Within HSE06, monoclinic CuNiPdLa₂(010) [No. 11] (6.2 Å thick film) (remark: doubtful: it includes the strain energy of another functional's geometry) is found to have a surface energy of 1.04 J/m².
Neutral antisite P on the Ga sublattice (site 1 of 2) in orthorhombic AlGa₂InP₄ [No. 38] (32-site supercell, all Δμ = 0 relative to the elemental phases) was studied in MACE-MPA-0 (machine-learned potential), where its defect formation energy equals 2.11 eV.
monoclinic GaAgRbF₆ [No. 5] was studied in HSE06 (remark: doubtful: it includes the strain energy of another functional's geometry), where its energy of formation equals -2.22 eV per atom.
Within LDA, Cr4Ga [I4/m] is found to have a density of states within about 0.4 eV of the Fermi level of 0.711 states/eV per atom.
Neutral antisite Pt on the S sublattice in a sheet of PtS₂ (supercell size: 36 atoms) was studied in vdW-DF-C09 (remark: doubtful), where its ionization potential equals 6.14 eV.
Within HSE06, monoclinic GaCd₂CuTeS₃ [No. 8] is found to have a theoretical band gap of 1.70 eV.
tetragonal Al₂CuNiLa(100) [No. 129] (4.2 Å thick film) was studied in optB86b-vdW (remark: doubtful: it includes the strain energy of another functional's geometry), where its surface energy equals 1.42 J/m².
Na replacing Sb (5-fold site) in monoclinic Sb₂AsS₂ [No. 12] (1 out of 12) was studied in rVV10, where its density of states within about 0.4 eV of the Fermi level equals 0.369 states/eV per atom.